DFT results

hybrid DFT (HSE06) run on monoclinic HfO2 (P2_1/c), tungsten–vacancy complex (WHf–VO), charge +2, spin 1, on the O site with 3 Hf at a mean 2.08 Å, about C1 symmetry, nucleus: O with 1 W at 2.02 Å and 3 Hf at 2.19 to 2.32 Å, 2.02 Å from the atom with the most spin finished: isotropic ¹⁷O hyperfine coupling a = -4.06 MHz, axial ¹⁷O hyperfine coupling b (A∥ = a + 2b) = 2.80 MHz, quadrupole coupling eQVzz/h of ¹⁷O = -2.70 MHz, field-gradient asymmetry η = 0.29, net spin on the atom (in its Voronoi cell) = 0.070 electrons, net s spin on the atom (in its PAW sphere) = 0.001 electrons
DD-PBE0 on HSE06 geometries run on sapphire (Al2O3), nickel on the aluminum site (NiAl), charge -2, spin 1/2, about C1 symmetry, nucleus: O with 3 Al at 1.79 to 1.90 Å and 1 Ni at 2.24 Å, 2.24 Å from the atom with the most spin finished: isotropic ¹⁷O hyperfine coupling a = -25.1 MHz, axial ¹⁷O hyperfine coupling b (A∥ = a + 2b) = -4.00 MHz, quadrupole coupling eQVzz/h of ¹⁷O = 2.53 MHz, net spin on the atom (in its Voronoi cell) = 0.021 electrons
DD-PBE0 on HSE06 geometries run on monoclinic ZrO2, niobium–fluorine complex (Nb_Zr–F_i), charge -2, spin 1, about C1 symmetry, nucleus: O with 3 Zr at 2.15 to 2.26 Å and 1 Nb at 2.18 Å, 2.18 Å from the atom with the most spin finished: isotropic ¹⁷O hyperfine coupling a = 0.90 MHz, axial ¹⁷O hyperfine coupling b (A∥ = a + 2b) = 2.08 MHz, quadrupole coupling eQVzz/h of ¹⁷O = 0.98 MHz, net spin on the atom (in its Voronoi cell) = 0.065 electrons